First-principles data

Q: What does PBEsol ΔSCF on r2SCAN+rVV10 geometries give for a surface Ti atom (bonded to 2 O and 3 N, and to N of the adsorbate; 1.0 Å below the adsorbate-free surface's top heavy atom; one of 2 alike) beside adsorbed atomic N on TiN(111), with a full layer of O in the places of the next N, and H on one O in three (coverage 1.08 per nm²) (remark: its lab check passed, but had no case like this; an idealized termination; a bond of the surface opens)?
A: The Ti 2p3/2 binding energy shift relative to the substrate peak is 0.53 eV.

Q: What does PBEsol ΔSCF on r2SCAN+rVV10 geometries give for a surface Ti atom (bonded to 5 O, and to N of the adsorbate; 1.5 Å below the adsorbate-free surface's top heavy atom) beside intact adsorbed SiMe3(NMe2) on (001)-oriented anatase TiO2 after surface hydroxylation (4.7 × 10¹⁴ terminal OH groups/cm²) (surface coverage 0.78 nm⁻²) (remark: its lab check passed, but had no case like this; the real surface's full reconstruction is left out; at best metastable, as a reacted form is lower; less sure for a transition metal in a compound)?
A: The Ti 2p3/2 binding energy shift relative to the substrate peak is -0.15 eV.

Q: What does PBEsol ΔSCF on r2SCAN+rVV10 geometries give for a surface Ti atom (bonded to 6 Si, and to O and C of the adsorbate; 0.1 Å above the adsorbate-free surface's top heavy atom) beside intact adsorbed CO on bare TiSi2 (001) substrate (C54 phase) (surface coverage 0.64 nm⁻²) (remark: its lab check passed, but had no case like this; the thin slab distorts; the surface is metastable, as it has a lower form)?
A: The Ti 2p3/2 binding energy shift relative to the substrate peak is 0.69 eV.